DFT results

| Compound | Symmetry | Case | Method | Remark | Result |
|---|---|---|---|---|---|
| InNa5O4 | #10 | - | r²SCAN+rVV10 | doubtful | hole conductivity effective mass (directional harmonic mean) 3.529 m0 |
| CdHgSeTe | #6 | under uniaxial strain of +1.6% in the [001] direction | N12 | - | theoretical VBM–CBM gap 0.00 eV |
| Cu4MgS3Te2 | #160 | - | MACE-MPA-0 (machine-learned potential) | without LO-TO splitting | top zone-centre optical mode 311 1/cm |
| Au2LaSi2Zn | #164 | - | SevenNet-0 (machine-learned potential) | - | frequency of the lowest Γ-point optical mode (negative values denote imaginary frequencies) 43.74 1/cm |